Calculated properties

Formula, Symmetry, System, Theory, Remark, Result
the reactant complex of the gas-phase ligand exchange TaH3I2 + AlH3 → TaH4I + AlH2I, -, singlet, ωB97M-V//ωB97X-D3(BJ), not checked against measurements, H − H(separated reactants) at 298 K -176.1 kJ mol⁻¹
Ir(111) (clean surface), -, "ordered monolayer of the thiol C6H6S (R-SH → RS* + ½ H2, R = phenyl), coverage 5.24 molecules nm⁻², 2 per surface cell", rev-vdW-DF2, this kind of calculation missed its lab check; such changes were mostly too negative, overlayer-induced change in work function ΔW -2.63 eV
oxidative attack of peroxyacetic acid on the Si-C bond of Si(OH)2F-CH3 (a low-k organosilicate cluster model) in aqueous solution, -, "3 additional explicit water molecules, 1 M etchant, stepwise oxidation", PBE0-D3(BJ)/SMD//B3LYP-D4, "this method missed its lab check; B3LYP-D4 and ωB97M-V disagree, so the saddle may be misplaced", "overall free-energy barrier ΔG‡ (25 °C, largest climb from the reactants or any earlier minimum) 125.3 kJ mol⁻¹; lg(k/s⁻¹) per bond from Eyring theory at 25 °C and c(etchant) = 1 mol/L -9.2"
InGaZnO4, P2/m, "N on O's site next to Zn on Ga's site, with its cations ordered, on the O site with 2 Ga + 2 Zn neighbours at a mean 2.03 Å, net spin 1 μB at charge -1 and 0 μB at charge -2", DD-r2SCAN, the pair isn't bound at some charges; such values missed their lab check, "Franck-Condon photoionization energy for electron release from charge -2 1.94 eV; vertical PL energy, valence band hole captured by the defect at q = -2 2.14 eV"
Sn on Ga's site near the interface of amorphous Al2O3 on amorphous InGa3Zn2O8, -, "0.7 Å into the amorphous InGa3Zn2O8 from interface 1, at a site bonded to 4 O", DFT (r2SCAN), one site in one model; shallow levels aren't counted, stable charge q between the valence and conduction band edges of a-InGa3Zn2O8 1 e
Rh, No. 225, "Ru randomly substituted for Rh, 12.0 defects per 100 lattice sites", LDA on PBEsol geometries, -, density of states at the Fermi level 1.1 states/(eV atom)
bare W(110), -, "reaction NH3 → NH2* + H* (dissociative adsorption), 1.13 nm² cell", transition-state theory on r2SCAN+rVV10, this method missed its lab check on barriers, log10 of the rate constant in s⁻¹ from the adsorbed state at 100 °C 2.8; log10 of the rate constant in s⁻¹ from the adsorbed state at 200 °C 4.7; log10 of the rate constant in s⁻¹ from the adsorbed state at 300 °C 6.0; log10 of the rate constant in s⁻¹ from the adsorbed state at 400 °C 6.9
Al vacancy near the SiO2/polar-Al0.25Ga0.75N interfaces, -, "depth 3.9 Å in Al0.25Ga0.75N, interface 2 = N-polar (000-1) Al0.25Ga0.75N meeting SiO2, 4 N nearest neighbours", hybrid DFT (HSE06), one site in one model; the defect moves or rebonds away from this site; not converged with the cell's size; this method missed its lab check, (+3/0) charge transition level above the VBM of amorphous SiO2 1.98 eV; (+3/0) charge transition level below the CBM of amorphous SiO2 5.50 eV
amorphous In-Ga-Zn oxide (In:Ga:Zn = 1:3:2), -, "O atom (bonded to 1 In, 1 Ga and 1 Zn; 2.62 Å from the defect) at an O vacancy (charge +2; the missing O was bonded to 1 In, 1 Ga and 2 Zn; nearest metals Ga at 1.9 Å, Zn at 2.3 Å, Zn at 2.3 Å, In at 2.8 Å and Zn at 3.4 Å)", DFT (r2SCAN), such values missed their lab check; a learned potential made the glass, ¹⁷O NMR quadrupolar coupling parameter C_Q 5.26 MHz; quadrupolar asymmetry parameter ηQ 0.75
the reaction Si3H8* → SiH3SiH2SiH2* + H* on Co/Si-terminated CoSi(100) precovered with 1.3 iPr-amd per nm², -, "1.56 nm² cell, iPr-amd: N,N'-diisopropylacetamidinate", harmonic transition-state theory on rev-vdW-DF2, "this method missed its lab check on clean surfaces' barriers; an adsorbate has partly split; an adsorbed state may be short-lived; it may split as it lands; no saddle, as the path falls straight to the products", log10 k_fwd (s⁻¹) at 200 °C 10.9; log10 k_fwd (s⁻¹) at 300 °C 11.3; log10 k_fwd (s⁻¹) at 400 °C 11.5
"orthorhombic Hf0.5Zr0.5O2 slab between the (111) surfaces of two TiN electrodes, with a further 5.6 O atoms per square nanometre", -, added C atom (bonded to 6 Ti at 2.05 to 2.10 Å; 1.1 Å into the electrode from the electrode's outer plane that the polarization points towards) at C on N's site (1.1 Å into the electrode from the electrode's outer plane that the polarization points towards) in a stack, DFT (r2SCAN), one small model of the interface; the oxide has a head-to-head domain wall, ground-state net Bader charge on the carbon atom -2.06 e
thermal ALD of NiSi from Ni(1-dimethylamino-2-propoxide)2 followed by SiH3CH3 on the Ni/Si-terminated NiSi(010) surface (cell axes ordered b < a < c), -, "doses: 10 Pa for 2 s then 100 Pa for 10 s, with 5 s purges, dmap: 1-dimethylamino-2-propoxide", a mean-field microkinetic model on rev-vdW-DF2 (worse than guessing on published processes), "this model missed its lab check; growth from the precursor alone may be false; the precursor already loosens a ligand as it lands; the model has no sink for the precursor's carbon, so any that stays limits growth; saturation is unsure, as dense layers rebuild the surface; unlimited, CVD-like growth from an endless supply of gas, off the film's composition, with solid C favoured", net growth per cycle of nickel at a deposition temperature of 400 °C 260 atoms/nm²; net growth per cycle of silicon at a deposition temperature of 400 °C 510 atoms/nm²
β-Si3N4(0001) surface with 6.0 NH2/nm² and 6.0 NH/nm², -, "reaction N-H* + B(OMe)3 → N-B(OMe)2* + MeOH (first ligand exchange), cell area 1.50 nm²", transition-state theory on HSE06-D3(BJ)//r2SCAN+rVV10 with a ωB97M-V cluster correction, r2SCAN+rVV10 missed its lab check on barriers, log10 of the rate constant (s⁻¹) for reaction from the adsorbed state at 100 °C -4.1; log10 of the rate constant (s⁻¹) for reaction from the adsorbed state at 200 °C -0.8; log10 of the rate constant (s⁻¹) for reaction from the adsorbed state at 300 °C 1.4; log10 of the rate constant (s⁻¹) for reaction from the adsorbed state at 400 °C 2.9
"C dangling bond (backed by three C, a C on a Si site of the top layer) with added NH2 near the interface of SiO2 on the polar faces of 4H-SiC (model 4)", -, 1.1 Å into the 4H-SiC from its (0001) silicon-face interface with SiO2 (interface 1), DFT (r2SCAN), one site in one model; a lower structure may be missing; the defect moves or rebonds away from this site; its depth differs with its charge; the same calculation in HSE06 missed its lab check, "Et − Ev (+1/0), 4H-SiC 0.33 eV"
wurtzite GaN with 8.33% Mg and 4.17% Ta on the cation sublattice, -, "unstressed, disorder represented by a single Ga42Mg4Ta2N48 quasirandom cell", HSE06 on r2SCAN+rVV10 geometries, this method missed its lab check, computed band gap Eg (counting any defect levels) 3.17 eV
amorphous InGaZnO_x (In/Ga/Zn molar ratio 1/2/1), -, "O atom (bonded to 1 In, 1 Ga and 1 Zn; 3.66 Å from the defect) at interstitial H (charge -1; as a hydroxyl; nearest metals Ga at 2.4 Å, Zn at 2.6 Å, In at 3.0 Å, Ga at 3.1 Å and Ga at 3.5 Å)", LAK on r2SCAN geometries, "such values missed their lab check; a learned potential made the glass; it may ionize in a larger cell; metals trap two of the electrons, and in HSE06 such forms are almost never as stable as charge +1", ¹⁷O NMR quadrupolar coupling parameter C_Q 4.38 MHz